PET-MAD-S 1.6 (machine-learned potential) predicts that Br3 I5 O6 W4 [P1, No. 1] (remark: doubtful: it includes the strain energy of another functional's geometry) has a mixing enthalpy with respect to C2/m W2O3I4 and C2/m W2O3Br4 of -0.712 meV/atom.